| compound | space group | case | theory | remark | surface energy [J m⁻²] |
|---|---|---|---|---|---|
| LiCuZnSnS4 | I-4 | (103) surface plane | r²SCAN+rVV10 | - | 0.7 |
| K2Au | P63/mmc | (11-22) surface plane | r²SCAN+rVV10 | - | 0.1 |
| Zr2Fe3Co | R-3m | (02-21) surface plane | r2SCAN | - | 2.3 |
| NaIn3Se3 | Pnnm | (101) surface plane | r²SCAN+rVV10 | - | 0.5 |
| V2O5 | P4/n | (001) surface | r2SCAN | - | 0.1 |
| VSi4C5 | I-4 | (100) surface plane | r2SCAN | - | 2.9 |
| Hf3TiGe7TcF32 | P1 | (1-11) surface | r²SCAN+rVV10 | may be polar | 0.3 |
| Li3SiSe4 | P-1 | (10-1) surface plane | r²SCAN+rVV10 | - | 0.3 |
| FeCoB8 | P2/m | (110) surface plane | r2SCAN | - | 1.8 |
| CsNdSe2 | P63/mmc | (0001) surface plane, another cut | r²SCAN+rVV10 | may be polar | 1.1 |
| MgCd3S4 | P-43m | (331) surface plane | r²SCAN+rVV10 | - | 0.8 |
| RbTl3Cl2F2 | R-3m | (01-12) surface | r²SCAN+rVV10 | - | 0.3 |
| CeSn3O8 | P2/c | (010) surface plane | r2SCAN | - | 1.2 |
| PdPtIn2 | P-3m1 | (01-12) surface plane | r2SCAN | - | 1.0 |
| Na5Mg10In4GaTe20 | I-4 | (100) surface plane | r²SCAN+rVV10 | perhaps lowered by a distortion | 0.5 |
| Li2TeS3 | P21/c | (011) surface plane | r2SCAN | - | 0.2 |